compound & space group & system & method & remark & result \\
\hline
CdZn3Se3Te & Pmm2 & +2.4% uniaxial strain along [010], other dimensions held & r²SCAN-L & - & energy relative to the unstrained cell 3.928 meV/atom; uniaxial stress, positive in tension 2.133 GPa \\
gamma-TeO2 & P212121 & -2.4% uniaxial strain along [100] & MS0 & - & energy relative to the unstrained cell 1.848 meV/atom; uniaxial stress, positive in tension -1.272 GPa \\
Ca3Cd2Cu2As4 & P-3m1 & -1.5% biaxial strain in the (11-20) plane & DFT-PBEsol & - & energy relative to the unstrained cell 3.787 meV/atom; mean in-plane stress, positive in tension -1.972 GPa \\
HfZrS$_2$Se$_2$ & Cm, #8 & +1% [010] uniaxial strain & rev-vdW-DF2 & - & energy relative to the unstrained cell 0.812 meV/atom; uniaxial stress, positive in tension 1.163 GPa \\
K$_2$HfH$_6$ & P$\bar{6}$2m, #189 & biaxially strained by +1.5% in the (0001) plane & BLYP & - & energy relative to the unstrained cell 1.322 meV/atom; mean in-plane stress, positive in tension 1.171 GPa \\
Ga3AlAs2Sb2 & Pmm2 & +0.8% biaxial strain in the (100) plane & rev-vdW-DF2 & doubtful: the cell isn't fully relaxed & energy relative to the unstrained cell 0.988 meV/atom; mean in-plane stress, positive in tension 0.719 GPa \\
HfRuCuSi$_2$ & I$\bar{4}$m2, #119 & biaxially strained by +2.25% in the (001) plane & MACE-MPA-0 (machine-learned potential) & - & energy relative to the unstrained cell 9.188 meV/atom; mean in-plane stress, positive in tension 4.191 GPa \\
LaPtIn$_3$ & I4mm, #107 & biaxially strained by -2% in the (001) plane & PET-OMAD-S (machine-learned potential) & - & energy relative to the unstrained cell 7.616 meV/atom; mean in-plane stress, positive in tension -2.717 GPa \\
CaMg2H6 & P4/mmm & +1.6% biaxial strain in the (110) plane & PET-MAD-S 1.6 (machine-learned potential) & - & energy relative to the unstrained cell 1.955 meV/atom; mean in-plane stress, positive in tension 1.626 GPa \\
NaLiCdO$_2$ & C2/m, #12 & biaxially strained by +1.5% in the (001) plane & DFT (r2SCAN) & - & energy relative to the unstrained cell 2.274 meV/atom; mean in-plane stress, positive in tension 1.869 GPa \\
Lu$_2$PdAg & P4/mmm, #123 & +1.5% [110] uniaxial strain, lateral dimensions fixed & hybrid DFT (HSE06) & - & energy relative to the unstrained cell 1.856 meV/atom; uniaxial stress, positive in tension 1.910 GPa \\
RaAlInTe$_4$ & I222, #23 & -1.2% [100] uniaxial strain & DFT-PBEsol & - & energy relative to the unstrained cell 0.741 meV/atom; uniaxial stress, positive in tension -0.541 GPa \\
MgFePt$_2$ & P4/mmm, #123 & biaxially strained by -0.5% in the (001) plane & SevenNet-l3i5 (machine-learned potential) & doubtful: it relaxed to a cell whose proportions differ from the given one's by over 8% & energy relative to the unstrained cell 0.657 meV/atom; mean in-plane stress, positive in tension -1.531 GPa \\
AlN & Fm-3m & +0.5% biaxial strain in the (001) plane & vdW-DF3-opt1 & - & energy relative to the unstrained cell 0.605 meV/atom; mean in-plane stress, positive in tension 2.385 GPa \\
SiO2 & P6322 & +1.6% uniaxial strain along [0001] & DFT (r2SCAN) & - & energy relative to the unstrained cell 2.861 meV/atom; uniaxial stress, positive in tension 3.696 GPa \\
SrAl2C2 & P-3m1 & -0.5% biaxial strain in the (0001) plane & LAK & - & energy relative to the unstrained cell 0.739 meV/atom; mean in-plane stress, positive in tension -1.553 GPa \\
Mg$_2$CdZn$_3$O$_6$ & P3m1, #156 & +1.6% (10$\bar{1}$0) biaxial strain, out-of-plane dimension fixed & DFT (LDA) & - & energy relative to the unstrained cell 6.779 meV/atom; mean in-plane stress, positive in tension 6.710 GPa \\
InGa$_2$AlO$_6$ & R$\bar{3}$, #148 & biaxially strained by +0.75% in the (0001) plane & r²SCAN+D3(BJ)-ATM & - & energy relative to the unstrained cell 1.881 meV/atom; mean in-plane stress, positive in tension 3.820 GPa \\
InN & F$\bar{4}$3m, #216 & +2.4% [111] uniaxial strain & DFT (LDA) & - & energy relative to the unstrained cell 5.613 meV/atom; uniaxial stress, positive in tension 5.174 GPa \\
beta-MoSi2 & P6222 & +1.8% shear strain between [1-100] and [0001] & PET-OMAD-S (machine-learned potential) & - & energy relative to the unstrained cell 1.650 meV/atom; shear stress 2.253 GPa \\
In$_2$Ga$_2$PSb$_3$ & P3m1, #156 & +1.6% [0001] uniaxial strain & vdW-DF2 & - & energy relative to the unstrained cell 1.787 meV/atom; uniaxial stress, positive in tension 1.070 GPa \\
GeSi$_2$ & P$\bar{3}$m1, #164 & biaxially strained by +3% in the (0001) plane & DFT (r2SCAN) & - & energy relative to the unstrained cell 23.73 meV/atom; mean in-plane stress, positive in tension 5.820 GPa \\
W & Pm-3n & +1% uniaxial strain along [110] & MACE-MPA-0 (machine-learned potential) & - & energy relative to the unstrained cell 0.864 meV/atom; uniaxial stress, positive in tension 1.725 GPa \\
BaTiF$_6$ & R$\bar{3}$m, #166 & +2.4% [11$\bar{2}$0] uniaxial strain, lateral dimensions fixed & DFT (r2SCAN) & - & energy relative to the unstrained cell 2.388 meV/atom; uniaxial stress, positive in tension 2.102 GPa \\